crystal  case  theory  result
TiHCl$_3$ + AlH$_3$ → TiH$_2$Cl$_2$ + AlH$_2$Cl (gas-phase ligand exchange)  -  ωB97X-D3(BJ)  first reactant's reacting Ti–Cl bond length 2.16 Å; MBO of the reacting Ti–Cl bond in reactant 1 1.17; Hirshfeld charge of Ti in the first reactant 0.44 e; length of the reacting Al–H bond in the second reactant 1.59 Å; Al–H Mayer bond order in the second reactant (reacting bond) 0.95; net atomic charge of Al in the second reactant from Hirshfeld analysis 0.49 e
the reactant complex of the gas-phase ligand exchange TiHCpCl2 + AlH3 → TiH2CpCl + AlH2Cl  singlet  ωB97X-D3(BJ)  interatomic distance R(Ti-Cl) for the bond cleaved during the reaction 2.24 Å; MBO(Ti–Cl) for the bond broken during the reaction 1.15; interatomic distance R(Al-H) for the bond cleaved during the reaction 1.69 Å; MBO(Al–H) for the bond broken during the reaction 0.48; Ti–H distance (bond formed in the reaction) 1.82 Å; Mayer bond order for the titanium–hydrogen bond established in the course of the reaction 0.46
reactant complex of the gas-phase ligand exchange TiCpCl3 + Zn(C2H5)2 → Ti(C2H5)CpCl2 + Zn(C2H5)Cl  singlet  ωB97X-D3(BJ)  interatomic distance R(Ti-Cl) for the bond cleaved during the reaction 2.22 Å; MBO(Ti–Cl) for the bond broken during the reaction 1.07; interatomic distance R(Zn-C) for the bond cleaved during the reaction 1.97 Å; MBO(Zn–C) for the bond broken during the reaction 0.95; Ti–C distance (bond formed in the reaction) 4.11 Å; Mayer bond order for the titanium–carbon bond established in the course of the reaction 0.00
transition state of the gas-phase protolysis Ti(N(CH3)2)2Cl2 + CH3OH → Ti(N(CH3)2)2(CH3O)Cl + HCl  singlet path  ωB97X-D3(BJ)  d(Ti–Cl) of the breaking bond 3.10 Å; Mayer bond order of the breaking Ti–Cl bond 0.29; d(H–O) of the breaking bond 1.24 Å; Mayer bond order of the breaking H–O bond 0.36; r(Ti–O) for the bond being formed 1.92 Å; BO_Mayer(Ti–O) of the forming bond 0.64